[PET-MAD-S 1.6 (machine-learned potential)] CuS (space group No. 194): energy relative to the C2/m structure = 57.60 meV/atom
[HSE06] AsCuSe4 (space group No. 109) (remark: doubtful: it includes the strain energy of another functional's geometry): energy relative to the C2/m structure = 158.6 meV/atom
[optB88-vdW] NbTe2 (space group No. 205) (remark: doubtful: it includes the strain energy of another functional's geometry): energy relative to the C2/m structure = 388.6 meV/atom
[GFN1-xTB (tight binding)] C (space group No. 63): energy relative to the C2/m structure = 80.99 meV/atom
[AM05] Nb3Cr (space group P63/mmc) (remark: doubtful: it includes the strain energy of another functional's geometry): energy relative to the C2/m structure = 68.71 meV/atom
[LDA] CdI2-type S2Si: energy relative to the C2/m structure = -112.4 meV/atom